Computed values

Calculations on an O atom (bonded to 1 In, 1 Ga and 1 Zn at 1.90 to 2.10 Å) in amorphous In-Ga-Zn oxide (In:Ga:Zn = 1:4:1) (defect-free, quenched sample 8) with r²SCAN (remark: such values missed their lab check; a learned potential made the glass) yield a quadrupole coupling C_Q of ¹⁷O of 5.27 MHz and a field-gradient asymmetry η of 0.85.
Calculations on the band of the C-C stretch of CH3 bonded to C (mixed with the rock of CH3 bonded to C; the higher in wavenumber of 2 such; 2 modes per cell) at the reacting site after the step O-H* + Hf(NEtMe)4 → O-Hf(NEtMe)3* + HNEtMe on Si(100)-(2×1):H,OH (one of each per dimer, OH at the same end of every dimer in a row) (supercell cross-section 1.2 nm²) with r²SCAN+rVV10 (remark: the product may have lower forms) yield a mean length of the stretching bonds of 1.524 Å, a Cartesian force constant between the bond's two atoms (along the bond) of 17.6 eV/Å² and a share of the named motion in the band of 32 %.
With r²SCAN-D4/SMD//B3LYP-D4, we obtain for aqueous Si–N bond hydrolysis in the silicon nitride model cluster SiF₃-N(SiH₃)₂ with assistance from H₂PO₄⁻ (3 extra explicit H2O, [etchant] = 1 M, associative pathway) (remark: this method missed its lab check; another of the molecules may react from a side branch more easily; another path, with a much lower barrier, may be taken instead; ωB97M-V's Si-N barriers are far below those from measured etch rates) a Gibbs energy barrier at 25 °C (largest rise from the reactants or any minimum reached first) of 38.7 kJ/mol.
With GGA-PBEsol, we obtain for the band of the in-plane vibration of H bonded to three Ru (mixed with the up-and-down vibration of H bonded to three Ru; the higher in wavenumber of 2 such; one mode per cell) at the reacting site after the step BH3 → BH2* + H* on pristine Ru(0001) (supercell cross-section 1.0 nm²) (remark: such values missed their lab check in r2SCAN+rVV10; the product may have lower forms) a harmonic wavenumber of 796 cm-1.